Calculated properties

| Compound | Space group | Case | Method | Remark | Result |
|---|---|---|---|---|---|
| H8 Li3 N4 Na1 | C2 | - | PBEsol | - | calculated smallest direct gap 2.721 eV |
| Sn2TeS | P4/mmm | - | PBEsol | - | volume 27.7 Å³ per atom |
| Ge1 O4 Sn1 | R-3m | - | r²SCAN | doubtful | hole mass (harmonic mean over directions) 3.857 m_e |
| In1 Si2 Sr1 | P4/mmm | under 0.5 GPa pressure | PBE | - | calculated band gap 0.00 eV |
| CuSbF4 | Cmmm | at 8 GPa | PBE | - | volume 14.2 Å³ per atom |
| Pb3SnO | Pm-3m | - | r²SCAN | - | volume 25.7 Å³ per atom |
| Cd2 Se1 Te1 | P3m1 | - | PBEsol | - | lattice constant a 4.433 Å; lattice constant c 7.257 Å; density 5.800 g/cm³; mean distance to the nearest neighbour 2.675 Å; shortest distance from Se to its first shell of neighbours 2.630 Å; longest distance from Se to its first shell of neighbours 2.675 Å |
| wurtzite boron nitride | - | (0001) plane strained biaxially by +2.4% | PET-OMAD-S (machine-learned potential) | - | energy relative to the unstrained cell 20.57 meV/atom; mean in-plane stress, positive in tension 22.02 GPa |
| Mo1 Nb1 Te4 | - | 2D sheet | r²SCAN | - | work function 5.00 eV |
| Al1 B1 N2 | P-6m2 | - | rev-vdW-DF2 | - | energy of formation -0.53 eV per atom |
| Mg4ZrTiO8 | C2/m | +1.5% uniaxial strain along [001] | PBEsol | - | lattice constant a 10.50 Å; lattice constant b 5.989 Å; lattice constant c 6.225 Å; density 3.820 g/cm³; mean distance to the nearest neighbour 1.993 Å; shortest distance from O to its first shell of neighbours 1.941 Å |
| WC-type hafnium mononitride | - | - | LDA | - | density of states within about 0.2 eV of the Fermi level 0.732 states/eV per atom; mean Fermi velocity 3.531 10⁵ m/s; energy relative to the rocksalt structure 405.6 meV/atom |